tetragonal NiPd2WGe2 (#115) by PET-OMat-S (machine-learned potential) → ΔE_f -0.08 eV per atom
monoclinic RbAsH4 (#5) by RPA@r2SCAN (remark: doubtful: it includes the strain energy of another functional's geometry) → ΔE_f 0.04 eV per atom
Fe3Si2 (R-3m) by SCAN+rVV10 (remark: doubtful: it includes the strain energy of another functional's geometry) → ΔE_f -0.26 eV per atom
tetragonal Pb2PtLa (#129) by DFT (PBEsol) → ΔE_f -0.59 eV per atom
trigonal WZrSrO6 (#149) by DFT (r2SCAN) → ΔE_f -3.10 eV per atom
Ag2ScTlS4 (I-4) by PET-OMat-S (machine-learned potential) → ΔE_f -0.63 eV per atom
tetragonal PbSr4S5 (#87) by DFT (r2SCAN) → ΔE_f -2.11 eV per atom
Cd2SnMgO4 (Imm2) by DFT (PBEsol) → ΔE_f -1.29 eV per atom
Li2MnSnS4 (Pc) by DFT (r2SCAN) → ΔE_f -1.11 eV per atom
cubic SnCoIrSc (#216) by hybrid DFT (HSE06) (remark: doubtful: it includes the strain energy of another functional's geometry) → ΔE_f -0.83 eV per atom
Zr4NbN4 (I4/m) by DFT (PBEsol) → ΔE_f -1.69 eV per atom
BiVF6 (Fm-3m) by DFT (PBEsol) → ΔE_f -2.55 eV per atom